Simulation summary

| Compound | System | Functional | Remark | Energy of the crystal that it was cut from relative to the bulk monoclinic (P21/c) phase [meV per cation] |
|---|---|---|---|---|
| free-standing ZrO$_{2}$ slab (parent phase: tetragonal P42/nmc, orientation: (001), cation layers: 2) | 2 oxygen per 26 Å² of each face exchanged for 2 fluorine apiece, indices for lattice parameters 3.6, 3.6 and 5.2 Å | r2SCAN on r2SCAN+rVV10 geometries | not checked against measurements | 79.8 |